formula	space group	system	functional	remark	result
(100)-oriented Ti2Ni2Sn surface	P42/mnm	6.7 Å thick film	GAM	doubtful: it includes the strain energy of another functional's geometry	specific surface energy 2.16 J/m2
Pt7Al	Fm-3m	-	DFT-r2SCAN	-	lattice parameter along the a axis 7.838 angstrom